[DFT-HSE06] Sr2CaInN (#123): lowest optical phonon at the zone centre (negative if imaginary) = 76.32 cm⁻¹
[DFT-r2SCAN] NbCoMo4 (Cmm2), +2.4% biaxial strain in the (001) plane: lowest optical phonon at the zone centre (negative if imaginary) = -47.70 cm⁻¹
[DFT-r2SCAN] Sc4TiO8 (#12), +1.5% biaxial strain in the (010) plane, other dimensions held: lowest optical phonon at the zone centre (negative if imaginary) = -210.7 cm⁻¹, mean electronic relative permittivity = 4.429, long-wavelength refractive index (mean over directions) = 2.104
[SevenNet-l3i5 (machine-learned potential)] ScPt2Si2 (#139): lowest optical phonon at the zone centre (negative if imaginary) = 54.35 cm⁻¹
[Tersoff (force field)] ordered Si0.125Ge0.875 (#115), at 2 GPa: lowest optical phonon at the zone centre (negative if imaginary) = 101.2 cm⁻¹
[SevenNet-l3i5 (machine-learned potential)] Zr6CO5 (#123): lowest optical phonon at the zone centre (negative if imaginary) = 51.35 cm⁻¹
[DFT-PBEsol] Ba2Sc2O5 (#12), on the lattice of Ba2In2O5: lowest optical phonon at the zone centre (negative if imaginary) = 80.66 cm⁻¹, mean electronic relative permittivity = 4.168, long-wavelength refractive index (mean over directions) = 2.041
[DFT-HSE06] L10 AuCu (#123), -1% uniaxial strain along [110]: lowest optical phonon at the zone centre (negative if imaginary) = 130.3 cm⁻¹